crystal; symmetry; theory; result
Hf2ZrGeO8; C222; GW (G0W0@PBEsol); computed band-gap energy 5.73 eV
calcium cadmium silicide (CaCdSi); P4/nmm; GGA-PBEsol; "basal-plane ρλ 38.03 10⁻¹⁶ Ω m²; ρλ along the c-axis 68.33 10⁻¹⁶ Ω m²; νH 0.243; polycrystalline longitudinal sound velocity 4.861 km/s; polycrystalline shear wave velocity 2.834 km/s; Debye temperature derived from elastic moduli 331.9 K"